Computed values

Compound; Symmetry; Functional; Result
orthorhombic SrI₂·H₂O; Pnma, No. 62; r2SCAN meta-GGA; "elastic constant C11 10.3 GPa; elastic constant C12 10.6 GPa; elastic constant C13 10.2 GPa; elastic constant C22 43.2 GPa; elastic constant C23 16.5 GPa; elastic constant C33 41.4 GPa"
Sc3GaCN; P-3m1; r2SCAN meta-GGA; density of states at the Fermi level 0.44 per eV per atom